r2SCAN+rVV10//rev-vdW-DF2 run on reaction Al(CH3)2* + CuI* → Al(CH3)2I* + Cu* on Cu(111) (remark: this method puts whole depositions too far uphill) finished: ΔEr (each adsorbed species calculated separately) = -0.03 eV
r2SCAN+rVV10 run on Pt(MeCp)Me3 adsorbed on bare C54-TiSi2(001), coverage 0.64 per nm², intact (remark: not checked against measurements; partly dissociated, with a bond stretched by over 18%; the thin slab distorts; the surface is metastable, as it has a lower form; at best metastable, as a reacted form is lower in r2SCAN+rVV10) finished: adsorption energy (negative if bound) = -3.00 eV
rev-vdW-DF2 run on TiCl4 on an otherwise clean Rh(111) surface, coverage 1.01 per nm², intact (remark: the same calculation in r2SCAN+rVV10 missed its lab check) finished: adsorption energy (negative if bound) = -2.43 eV
HSE06 ΔSCF on r2SCAN geometries run on reduced-density amorphous InGaZnO4 (ρ = 4.75 g cm⁻³), In atom (with a share of the trapped electrons; neighbours O at 2.12, 2.18 and 2.30 Å; nearest metal Ga at 3.04 Å; 1.62 Å from the defect) at an O vacancy (charge 0; the missing O was bonded to 3 In and 1 Ga; nearest metals In at 1.6 Å, In at 2.2 Å, In at 2.5 Å, Ga at 2.6 Å and Zn at 3.4 Å) (remark: not checked against measurements; a learned potential made the glass) finished: In 3d binding energy relative to the average for indium in the defect-free film = -0.64 eV
r2SCAN meta-GGA run on alpha-alumina in No. 167, Be at the Al position, charge +3, Be relaxed off the site finished: smallest eigenvalue of the on-site force-constant matrix of Be = 12.2 eV/Å², Be self-force constant in the principal direction of intermediate stiffness = 15.4 eV/Å², on-site IFC of Be (stiffest axis) = 26.1 eV/Å²
PBEsol (partly with r2SCAN force constants) + T-matrix and Boltzmann transport run on 4H-silicon carbide, Rh at the Si position, 4H polytype, hexagonal (h) Si site, charge +1, no free-carrier scattering, averaged over directions (remark: the same calculation in r2SCAN missed its lab check on dopants that give free carriers; the defect's scattering is probably a little low; rough, as it's largely extrapolated to long waves; from a small supercell, whose images affect the defect strongly) finished: phonon heat conductivity for 1 × 10²¹ defects per cubic centimeter at room temperature = 57.9 W/m-K
rev-vdW-DF2 run on reaction 3 IrCp(CO)2(g) + 5 SiH3N(CH3)2(g) → Ir3Si5(s) + 4 CpH(g) + 5 HCN(g) + 6 CO(g) + 31/2 H2(g) (remark: this method missed its lab check, putting depositions too far uphill) finished: ΔE_rxn (electronic) = 11.65 eV, Gibbs free energy of reaction at 200 °C and 1 bar partial pressure of each gas = -4.82 eV, Gibbs free energy of reaction at 300 °C and 1 bar partial pressure of each gas = -7.66 eV, Gibbs free energy of reaction at 400 °C and 1 bar partial pressure of each gas = -10.51 eV
r2SCAN+rVV10 run on hydroxylated α-cristobalite SiO2(101) with 4.9 single silanols per nm², reaction B-O-H* + Hf(NMe2)4 → B-O-Hf(NMe2)3* + HNMe2 (next cycle's ligand exchange; following O-H* + BCl3 → O-BCl2* + HCl and then O-BCl2* + H2O → O-BCl(OH)* + HCl and then O-BCl(OH)* + H2O → O-B(OH)2* + HCl; the grafted B is bonded to one O of the surface), 1.63 nm² cell (remark: not checked against measurements) finished: E_ads before reaction (negative = bound) = -1.95 eV, ΔE_rxn from the separated reactants to the separated products = -1.16 eV, overall reaction energy at the best site found, separated reactants to separated products = -1.42 eV, E_rxn with the gaseous product still adsorbed, relative to the separated reactants = -2.74 eV, product desorption energy = 1.59 eV
B2GP-PLYP-D3(BJ)//ωB97X-D3(BJ) run on dissociative attachment (e + InO → In + O⁻, gas phase) (remark: not checked against measurements) finished: thermochemical threshold Eth(0 K) = 1.91 eV
CCSD(T)//ωB97X-D3(BJ) run on YH(NH2)⁺ + H + 2e⁻ channel in electron ionization of gaseous YH2(NH2) (remark: not checked against measurements) finished: thermochemical threshold Eth(0 K) = 8.88 eV
r2SCAN meta-GGA run on diamond-cubic Ge in Fd-3m, interstitial Cu finished: Bader charge on Cu for defect charge state q = +1 = 0.15 e
HSE06 on r2SCAN+rVV10 geometries run on parallel-stacked bilayer BN (Ab Bc registry), at +2% biaxial strain, sites lettered from the bottom, anions in capitals (remark: not checked against measurements) finished: electrostatic potential offset Δφ of the upper layer relative to the lower (averaged over atomic positions) = 117.9 mV
PBE0-D3(BJ) run on gas-phase reaction Hf(tBu)4 → HfH(tBu)3 + Me2C=CH2 (remark: not checked against measurements) finished: heat of reaction at 298 K (ΔH, negative if exothermic) = 103.2 kJ mol⁻¹, ΔS_rxn at 298 K and 1 bar = 210 J/(mol K)
ωB97X-D3(BJ) run on the reactant complex of the gas-phase ligand exchange Nb(CH3)3Cl2 + SiH2Cl2 → Nb(CH3)2Cl3 + SiH2ClCH3, singlet finished: r_Si–C (bond formed during the reaction) = 4.15 Å, Mayer bond index of the Si-C bond that the reaction creates = 0.00
RPBE run on C2H4 on an otherwise clean Co(0001) surface, coverage 1.19 per nm², intact (remark: the same calculation in r2SCAN+rVV10 missed its lab check) finished: adsorption energy (negative if bound) = -0.26 eV
B2GP-PLYP-D3(BJ)//ωB97X-D3(BJ) run on gaseous SnH3Me, name: trihydrido(methyl)tin (remark: not checked against measurements) finished: VIE = 10.58 eV, adiabatic ionization energy = 9.44 eV
PBEsol ΔSCF on r2SCAN+rVV10 geometries run on amorphous HfO2 with 6.7 OH per nm², surface O atom (bonded to Hf, and to Ti of the adsorbate; 0.2 Å above the adsorbate-free surface's top heavy atom) beside intact adsorbed TiCl4, coverage 0.84 per nm² (remark: its lab check passed, but had no case like this; one small patch, and a learned potential made the glass; a bond of the surface opens) finished: O 1s core-level binding energy (CLBE, from the surface's pre-adsorption vacuum level, aligned to one measured peak) = 534.86 eV, XPS chemical shift of O 1s from the substrate component = 0.35 eV
r2SCAN+rVV10 run on amorphous Si3N4 film surface with NH2 and NH site densities of 4.3 and 4.3 nm⁻², respectively, tetrakis(dimethylamido)hafnium adsorbed on a full inhibitor layer of pivalic acid (bound by tBuCOOH + NH2* → C5H9O2* + NH3; 3.4 per nm²), less one molecule per cell,, 1.16 nm² cell (remark: one patch of a glass that a learned potential made; the slab has a lower form) finished: d_min(H_molecule–H_inhibitor) = 2.28 Å, z(Hf, precursor) − z(top heavy atom, undisturbed layer) = 1.9 Å, net Bader charge of the adsorbed molecule = 0.01 e
scalar-relativistic LDA run on isolated neutral Ar–Pd diatomic system, lowest electronic state found, relative to the separate atoms (remark: not checked against measurements) finished: interaction energy at a separation of 1.2 Å = 44.72 eV, interaction energy at a separation of 1.3 Å = 28.52 eV, interaction energy at a separation of 1.4 Å = 17.90 eV, interaction energy at a separation of 1.5 Å = 10.92 eV, interaction energy at a separation of 1.6 Å = 6.377 eV, interaction energy at a separation of 1.8 Å = 1.686 eV
rev-vdW-DF2 run on NH2/NH3-terminated GaN(0001) (3:1 ratio, all surface Ga atoms capped), band of the antisymmetric N-H stretch of weakly hydrogen-bonded NH2 bonded to Ga (the lower in wavenumber of 2 such; 3 modes per cell), 1.0 nm² cell (remark: the slab has an unscreened polarization field) finished: intensity-weighted band centre (harmonic) = 3391 1/cm
ωB97M-V/C-PCM//B3LYP-D4 run on splitting of the Si-H bond of the SiGeSn model compound Si(SiH3)(SnH3)(OH)-H by the F⁻ anion in water, 3 further explicit waters, etchant at 1 mol/L (remark: this method missed its lab check) finished: Gibbs energy change ΔG for forming the prereaction complex from the separated reactants at 25 °C = 24.2 kJ mol⁻¹, ΔG of the product complex vs. separated reactants (25 °C) = -44.7 kJ mol⁻¹
optB88-vdW//rev-vdW-DF2 run on the reaction Al(C2H5)2(Cp)* → Al(C2H5)(Cp)* + C2H5* on Al/Ir-terminated IrAl(110) (remark: the same calculation in rev-vdW-DF2 missed its lab check) finished: transition-state energy relative to the adsorbed reactant = 0.55 eV, ETS relative to the gas-phase reactant = -2.45 eV
DFT-LDA run on monoclinic ZrO2 (P21/c) alloyed with Y and Ta at 6.25% and 6.25% of the metal sites, respectively, stress-free, one quasi-random Zr28Y2Ta2O64 cell finished: average clamped static dielectric constant = 19.8, lowest principal clamped static permittivity ε^S = 16.0, second-largest principal static permittivity at constant strain = 20.7, largest eigenvalue of the static dielectric tensor at fixed strain = 22.6
r2SCAN meta-GGA run on interstitial O at the coincidence interface of tetragonal MoSi2(110) with N-terminated WC-type TaN(0001), most stable site, one solute atom per 0.71 nm², matched at 4:9 surface cells, rotated by 0.1°, TaN strained by 2.8% and 2.5% (remark: an idealized interface, with no sites tried inside the TaN) finished: nearest Si neighbour distance from the O solute = 1.67 Å, nearest Mo neighbour distance from the O solute = 2.30 Å, Bader charge of the oxygen solute = -1.66 e, volume of the Voronoi polyhedron around the O solute = 12.3 Å³
transition-state theory on optB88-vdW//r2SCAN+rVV10 run on clean (0001) facet of Ru, reaction [C4H9S]* + Hf(NEtMe)4 → NEtMe* + [C4H9S]Hf(NEtMe)3 (Hf(NEtMe)4 = tetrakis(ethylmethylamido)hafnium) at a full inhibitor layer of butanethiol (bound by BuSH → C4H9S* + ½ H2; 5.7 per nm²), less one molecule per cell,, 1.57 nm² cell, gas at 10 Pa (remark: not checked against measurements; from a constrained structure, not a true saddle; with estimated vibrations) finished: log k (base 10, k in s⁻¹) for the surface reaction from the adsorbed state at 250 °C = -43.7
r2SCAN+rVV10 run on the 180° domain wall on (10-10) in wurtzite Al0.083In0.917N, the zigzag inversion boundary IDB*, one random arrangement of 216 sites (remark: not checked against measurements) finished: EDW = 242 mJ/m², mean ΔEDW,mig (flat wall, single step) = 410 mJ/m²
PBEsol + Landauer transport run on interstitial carbon at the Σ3 (111)[1-10] symmetric tilt grain boundary in NiAl with the CsCl structure, 3.52 solute atoms per nm² (remark: the same calculation in r2SCAN missed its lab check on pure metals' clean boundaries; may not be converged) finished: impurity-induced excess boundary resistance (resistance × area) = 0.082 fΩ m², area-specific resistance = 0.761 fΩ m², average electron reflection coefficient = 45.2 %, specific Landauer conductance (per unit area) = 0.5936 ×10¹⁵ S/m²
LDA on r2SCAN+rVV10 geometries run on free-standing (111) slab of polar orthorhombic (Pca21) Hf0.5Zr0.5O2 with 5 cation layers, polar axis c, Hf and Zr in alternate planes, at +3% biaxial strain, bare (remark: not checked against measurements; includes the effect of the field from its faces' net charge) finished: surface excess energy per unit area, averaged over both sides and referenced to the equally strained crystal = 1.545 J/m^2, energy with respect to strain-free monoclinic bulk (P21/c) = 602.6 meV per cation
RPBE//rev-vdW-DF2 run on the reaction Si(CH3)3(OH)* → Si(CH3)2(OH)* + CH3* on Mo(110) (remark: the saddle is mainly another motion than the bond's breaking) finished: transition-state energy relative to the adsorbed reactant = 1.16 eV, ETS relative to the gas-phase reactant = 1.02 eV
ωB97M-V//ωB97X-D3(BJ) run on gas-phase ion-pair formation e⁻ + SnHMe → SnMe⁺ + H⁻ + e⁻ (remark: not checked against measurements) finished: thermochemical threshold Eth(0 K) = 8.55 eV
rev-vdW-DF2 run on dissociation step *CCN → *CN + *C on the Al-terminated (110) facet of Al3Ta (remark: not checked against measurements) finished: ΔEr (each adsorbed species calculated separately) = 1.24 eV
ωB97M-V/SMD//B3LYP-D4 run on Si–N bond rupture upon H3PO4 attack on the silicon nitride model compound Si(NHSiH3)(OH)2-NHSiH3 in aqueous media, 3 further explicit waters, etchant at 1 mol/L, associative path (remark: this method missed its lab check) finished: Gibbs energy change ΔG for forming the prereaction complex from the separated reactants at 25 °C = 26.1 kJ mol⁻¹, ΔG_TS1 relative to the sum of the isolated reactants (Si–O bond making, T = 25 °C) = 42.8 kJ mol⁻¹, ΔG of the adduct intermediate with respect to the separate reactants at 25 °C = 1.2 kJ mol⁻¹, ΔG‡(TS2) with respect to the separated reactants for Si–N bond scission at 25 °C = 17.5 kJ mol⁻¹, ΔG of the product complex vs. separated reactants (25 °C) = -35.1 kJ mol⁻¹